KLiO2 (Cmme) by r2SCAN meta-GGA → shear modulus 28 GPa, Young's modulus 71 GPa
MgPNS2 (P4_2/mcm) by r2SCAN+rVV10 → magnetic moment 0.0 μB/atom